With HSE06-D3(BJ)//r2SCAN+rVV10 with a ωB97M-V cluster correction, we obtain for the reaction Si-O-H* + Sn(NMe2)4 → Si-O-Sn(NMe2)3* + HNMe2 (next cycle's ligand exchange; following O-H* + SiCl4 → O-SiCl3* + HCl and then O-SiCl3* + H2O → O-SiCl2(OH)* + HCl and then O-SiCl2(OH)* + H2O → O-SiCl(OH)2* + HCl and then O-SiCl(OH)2* + H2O → O-Si(OH)3* + HCl; the grafted Si is bonded to one O of the surface) on α-cristobalite SiO2(101) at a hydroxyl coverage of 4.9 nm⁻² (one OH per silanol Si) (1.63 nm² supercell) (remark: not checked against measurements) a pre-reaction adsorption energy (negative = energetically favorable) of -1.48 eV, a reaction energy with reactants and products at infinite separation of -1.23 eV, a pre-desorption reaction energy E_rxn (vs. separated reactants) of -1.99 eV and an energy cost of releasing the product molecule from the surface into the gas phase of 0.76 eV.